DFT results

## CsKCl2 [P4/mmm]
PET-MAD-S 1.6 (machine-learned potential) results
remark: doubtful: the cell and its end members may not have kept one structure
ΔH_mix relative to CsCl (Pm-3m) and KCl (Pm-3m): 43.39 meV per atom